Calculated properties

With PBE+D3, we obtain for chlorine incorporated on the sulfur sublattice (ClS) (site 1 of 2) in Sn$_2$S$_3$Te (Ima2, No. 46) (1 in 12) (remark: doubtful: it includes the strain energy of another functional's geometry) a substitutional energy of -0.85 eV. With PET-OMAD-S (machine-learned potential), we obtain for cesium incorporated on the barium sublattice (CsBa) in HgBa$_2$CuO$_4$ (P4/mmm, No. 123) (1 in 8) a substitutional energy of 3.20 eV. With DFT (PBE), we obtain for phosphorus incorporated on the silicon sublattice (PSi) (site 7 of 7) in GeSi$_7$ (Pm, No. 6) (1 in 28) a substitutional energy of 0.27 eV. With PW91, we obtain for hafnium incorporated on the titanium sublattice ($\mathrm{Hf_{Ti}}$) in VTiCN (R3m, No. 160) (1 in 7) (remark: doubtful: it includes the strain energy of another functional's geometry) a substitutional energy of 0.41 eV. Calculations on nitrogen incorporated on the phosphorus sublattice (NP) (site 2 of 2) in Ga$_5$P$_2$As$_3$ (R3m, No. 160) (1 in 8) with PET-MAD-S 1.6+D3(BJ) (machine-learned potential) yield a substitutional energy of 1.38 eV. Calculations on O substituting for N (next to 2 Hf, 2 Ti and 2 Zr) in HfZr2TiN2 (Amm2) (1 in 8) with DFT (PBEsol) yield a substitutional energy of -1.45 eV. With DFT (PBEsol), we obtain for a substitutional hafnium atom ($\mathrm{Hf_{V}}$) in bcc vanadium (1 in 32) (remark: doubtful: it includes the strain energy of another functional's geometry) a substitutional energy of 0.84 eV. Calculations on gallium incorporated on the aluminum sublattice (GaAl) (10-fold site) in CaCoAuAl$_9$ (P-6m2, No. 187) (1 in 18) with DFT (PBE) (remark: doubtful: it includes the strain energy of another functional's geometry) yield a substitutional energy of 0.15 eV. Calculations on Bi substituting for Sn in SnSi5 (P2/m) (1 in 4) with RPBE (remark: doubtful: it includes the strain energy of another functional's geometry) yield a substitutional energy of 0.95 eV. With SevenNet-l3i5 (machine-learned potential), we obtain for a substitutional molybdenum atom (MoTi) in alpha-titanium (1 in 36) a substitutional energy of -0.23 eV. With DFT (r2SCAN), we obtain for nickel incorporated on the cobalt sublattice (NiCo) (next to 2 Co, 2 Pt and 6 Si) in Co$_2$PtPdSi$_4$ (Pm, No. 6) (1 in 8) a substitutional energy of 0.02 eV. Calculations on arsenic incorporated on the oxygen sublattice (AsO) in lithium indium oxide (R-3m, No. 166) (1 in 14) with SevenNet-l3i5+D3(BJ) (machine-learned potential) yield a substitutional energy of 4.47 eV. Calculations on hafnium incorporated on the titanium sublattice (HfTi) (next to 6 Si, 2 Ti and 4 W) in Ti$_2$WMoSi$_4$ (Pmm2, No. 25) (1 in 8) with DFT (PBEsol) yield a substitutional energy of 0.44 eV. Calculations on titanium incorporated on the hafnium sublattice (TiHf) in MgCu2-type HfMo$_2$ (1 in 8) with PET-OMat-S (machine-learned potential) yield a substitutional energy of 0.55 eV. Calculations on mercury incorporated on the indium sublattice (HgIn) (site 4 of 5) in In$_5$AlN$_6$ (Cm, No. 8) (1 in 15) with PW91 (remark: doubtful: it includes the strain energy of another functional's geometry) yield a substitutional energy of 2.29 eV. With DFT (PBEsol), we obtain for carbon incorporated on the phosphorus sublattice (CP) (site 5 of 6) in In$_4$Ga$_3$P$_6$As (Cm, No. 8) (1 in 12) a substitutional energy of 3.11 eV. With PBE+D3(BJ), we obtain for cadmium incorporated on the gallium sublattice (CdGa) in In$_3$GaSe$_2$S$_2$ (P3m1, No. 156) (under -3% of biaxial strain in the (0001) plane, 1 in 4) a substitutional energy of 1.19 eV. With SevenNet-l3i5 (machine-learned potential), we obtain for fluorine incorporated on the oxygen sublattice (FO) (4-fold site) in hexagonal lanthana (P-3m1, No. 164) (1 in 18) a substitutional energy of -0.21 eV. Calculations on yttrium incorporated on the europium sublattice (YEu) in EuCd$_2$As$_2$ (P-3m1, No. 164) (1 in 6) with PET-OMat-S (machine-learned potential) yield a substitutional energy of 0.54 eV. Calculations on antimony incorporated on the tin sublattice (SbSn) in SnGe (R-3m, No. 166) (1 in 14) with DFT (r2SCAN) (remark: doubtful: it includes the strain energy of another functional's geometry) yield a substitutional energy of 0.05 eV. With DFT (PBEsol), we obtain for antimony incorporated on the sulfur sublattice (SbS) (site 2 of 6) in Mg$_2$Pb$_3$SnS$_6$ (P3m1, No. 156) (1 in 18) (remark: doubtful: it includes the strain energy of another functional's geometry) a substitutional energy of 2.42 eV. With PET-MAD-S 1.6 (machine-learned potential), we obtain for Ge substituting for P (site 1 of 5) in Ga6P5As (P3m1) (1 in 15) a substitutional energy of 1.64 eV. Calculations on selenium incorporated on the bromine sublattice (SeBr) in CdI2-type magnesium bromide (under -0.5% of biaxial strain in the (0001) plane, 1 in 18) with PBE+D3(BJ) yield a substitutional energy of 2.80 eV. With DFT (PBEsol), we obtain for aluminum incorporated on the lead sublattice (AlPb) (site 1 of 5) in Pb$_5$S$_3$SeTe (R3m, No. 160) (1 in 20) a substitutional energy of -0.03 eV. With DFT (PBEsol), we obtain for indium incorporated on the lead sublattice (InPb) in PbCdSSe (R3m, No. 160) (1 in 7) (remark: doubtful) a substitutional energy of 0.36 eV. Calculations on tellurium incorporated on the phosphorus sublattice (TeP) in InAlPAs (Pmm2, No. 25) (1 in 8) with RPBE (remark: doubtful: it includes the strain energy of another functional's geometry) yield a substitutional energy of 1.18 eV. Calculations on Te substituting for As (site 2 of 3) in Al2PAs (Pm) (1 in 6) with SCAN (remark: doubtful: it includes the strain energy of another functional's geometry) yield a substitutional energy of 1.50 eV. Calculations on In substituting for Mg in Sc6MgCdC2 (Fm-3m) (1 in 4) with PET-OMAD-S (machine-learned potential) yield a substitutional energy of -1.80 eV. With DFT-LDA, we obtain for carbon incorporated on the nitrogen sublattice (CN) (next to 3 Al and 3 Sc) in ScInAlN$_3$ (P3m1, No. 156) (1 in 12) a substitutional energy of 4.44 eV. Calculations on lead incorporated on the gallium sublattice (PbGa) in GaAl (R-3m, No. 166) (1 in 25) with DFT (PBEsol) (remark: doubtful) yield a substitutional energy of 1.01 eV. With PET-OMat-S+D3(BJ) (machine-learned potential), we obtain for aluminum incorporated on the scandium sublattice (AlSc) in zinc blende scandium nitride (F-43m, No. 216) (1 in 16) a substitutional energy of 0.94 eV. Calculations on Al substituting for Ge in Zn2SnGeO6 (R3) (1 in 4) with DFT (PBEsol) yield a substitutional energy of -1.67 eV.